DFT results

According to r2SCAN meta-GGA, tetragonal Ba2InGa (P4/mmm) has a cell volume per atom of 37 Å³/atom.
According to r2SCAN+U, rhombohedral Cs2KWF6 (R-3m) has a cell volume per atom of 21 Å³/atom.
According to r2SCAN+rVV10, monoclinic IrCl4F6 (P2_1/c) has a net magnetization of 0.18 T and a spin polarization ratio at the Fermi level of -94 %.
According to r2SCAN shifted to the HSE06 gap, tetragonal Rb2CuF6 (I4/mmm) has a n(E ⊥ c) at 589 nm of 1.95 and a real part of the refractive index for E ∥ c at 589 nm of 2.19.